DFT results

formula, symmetry, method, shear modulus G [GPa], E-modulus [GPa], experiment
Al2O5Si, "Cmc2_1, no. 36", r2SCAN meta-GGA, 41, 107, "Al2O5Si (sillimanite, Pnma): shear modulus 91.5 GPa (single crystal, 298 K, isotropic aggregate value), Young's modulus 235.9 GPa"
CoCrCuH4Ni, "Cm, no. 8", r2SCAN meta-GGA, 51, 137, -
ZnP4 (zinc tetraphosphide), "P2_1/c, no. 14", LAK, 39, 96, -
VO2, Pmma, r2SCAN+U, 112, 291, -
CeIrOs, "Imma, no. 74", r2SCAN meta-GGA, 64, 173, -
ordered Mg0.25Zn0.75S, "C2, no. 5", r2SCAN meta-GGA, 44, 113, -
Mg4N8Ti3V, "R-3m, no. 166", r2SCAN meta-GGA, 156, 377, -
BeMoO3, "P2_1/c, no. 14", r2SCAN meta-GGA, 141.7, 358, -
Co7Ni, "Fm-3m, no. 225", r2SCAN meta-GGA, 95, 247, -
CMgN2W2, "P6_3/mmc, no. 194", r2SCAN meta-GGA, 234, 562, -
Co6Ga, "R-3, no. 148", r2SCAN meta-GGA, 80, 210, -
CaNbO2N (calcium niobium oxynitride), "Pmc2_1, no. 26", r2SCAN meta-GGA, 91, 227, -